Calculated properties

Within HSE06, the (N_B + B_N) complex in h-boron nitride (at the measured lattice, charge -1, spin 1/2, about C1 symmetry, nucleus: B with 3 N at 1.41 to 1.43 Å, 2.37 Å from the atom with the most spin) (remark: this charge is never the stable one; in a test radical the isotropic part was over 25% off the all-electron value) is found to have a smallest-magnitude ¹¹B A-tensor principal component of -0.23 MHz, an intermediate-magnitude principal value of A(¹¹B) of 1.34 MHz, a principal ¹¹B hyperfine coupling constant with the largest absolute value of 6.72 MHz and a core-polarization contribution to the ¹¹B isotropic hyperfine coupling constant of -3.85 MHz.
gas-phase protolytic ligand exchange between PtF6 and (CH3)2NNH2 forming Pt(CH3N(CH3)NH)F5 and HF was studied in ωB97M-V//ωB97X-D3(BJ), where its Eckart tunnelling correction κ at 100 °C for the highest transition state in the singlet channel equals 1, its Eckart tunnelling correction κ at 200 °C for the highest transition state in the singlet channel equals 1, its Eckart tunnelling correction κ at 300 °C for the highest transition state in the singlet channel equals 1 and its Eckart tunnelling correction κ at 400 °C for the highest transition state in the singlet channel equals 1.
Vacancy-mediated Zn diffusion in divanadium nitride [P-31m] (substituting for V, as a complex with a vacant V site) was studied in optB86b-vdW on r²SCAN geometries (remark: not checked against measurements; a structure wasn't relaxed in its final electronic state), where its solute–vacancy binding enthalpy at 0 K (positive when the pair is bound) equals 0.20 eV.
Within r²SCAN+rVV10//rev-vdW-DF2, AlH3(N(CH3)3)/Ru(0001) precovered with Cl at a density of 5.9 nm⁻² (in-plane cell area 1.02 nm²) (remark: the same calculation in rev-vdW-DF2 missed its lab check on clean surfaces) is found to have an adsorption energy (negative values indicate binding) of -3.97 eV.
Within HSE06, the point defect H_i in ordered Ga0.75Al0.25P [P-43m] (chemically ordered alloy, elemental reservoirs (Δμi = 0 for all species)) (remark: a lower state may be missing; not checked against measurements) is found to have a formation energy with the Fermi level at midgap of 1.48 eV, a most stable charge state with the Fermi level at midgap of 1 e, a charge-state +1 formation energy (EF at the VB maximum) of 0.34 eV and a charge-state -1 formation energy (EF at the VB maximum) of 2.92 eV.
A Ga atom (bonded to 5 O; 3.69 Å from the defect) at an O vacancy holding two H (charge 0; as two H on metals; the missing O was bonded to 4 In; nearest metals In at 2.1 Å, In at 2.2 Å, In at 2.4 Å, In at 2.6 Å and In at 3.8 Å) in amorphous InGaZnO_x (In/Ga/Zn molar ratio 3/1/1) was studied in r2SCAN (remark: such values missed their lab check; a learned potential made the glass; the structure isn't a minimum in HSE06), where its ⁷¹Ga quadrupole coupling constant (C_Q) equals 11.0 MHz and its ηQ equals 0.30.
Within rev-vdW-DF2//r²SCAN+rVV10, the reaction Si-H* + W(NtBu)2(NMe2)2 → Si-NMe2* + WH(NtBu)2(NMe2) (ligand's swap with surface hydrogen) on H-terminated Si(100)-(2×1) with one H per dimer atom (in-plane supercell area of 1.18 nm²) (remark: not checked against measurements) is found to have an energy barrier relative to the adsorbed reactants of 0.91 eV, an ETS relative to the separated reactants of 0.16 eV, a ΔE‡_rev (adsorbed products → TS) of 0.65 eV and an overall barrier Eb (biggest climb from any state to a downstream state, up to and including desorption) of 0.91 eV.
Within rev-vdW-DF2, the reaction CH3CH2CH2* → CH3CHCH2* + H* on Pt(111) (remark: this method missed its lab check) is found to have a transition-state energy relative to the adsorbed reactant of 0.57 eV.
An In atom (bonded to 5 O at 2.08 to 2.25 Å) in amorphous In-Ga-Zn oxide (In:Ga:Zn = 1:1:4) (defect-free, quenched sample 5) was studied in LAK on r²SCAN geometries (remark: such values missed their lab check, which had only other elements; a learned potential made the glass), where its ¹¹⁵In NQCC (C_Q) equals 158 MHz.
Within RPBE//rev-vdW-DF2, the reaction MoCp2* → Mo(cyclo[CCHCHCHCH])(Cp)* + H* on Mo/Si-terminated tetragonal MoSi2(110) (remark: this method puts whole depositions too far uphill; an adsorbate's ring lies on the surface, and has nearly left its metal) is found to have a reaction energy at infinite separation of the adsorbed species of -0.03 eV.
the elementary step Si3H8* ⟶ SiH3SiH2* + SiH3* on Mo3Si(110) (Si termination) precovered with 3.0 CO/nm² (in-plane cell area 1.35 nm²) was studied in rev-vdW-DF2 (remark: this method missed its lab check on clean surfaces' barriers), where its energy of the activated complex relative to the reactant in the gas phase equals -1.71 eV and its ΔEa,app (covered − clean), with gas-phase reference states equals -0.01 eV.
Within HSE06, substitutional N on an O site near the amorphous Al2O3/amorphous InGaZn4O7 interface (d = 0.3 Å from interface 1 into a-Al2O3, first shell 1 Al / 1 Ga / 2 Zn) (remark: one site in one model; this method missed its lab check) is found to have an isotropic 14N hyperfine parameter at the most spin-polarized atom in charge state 0 of 22.5 MHz.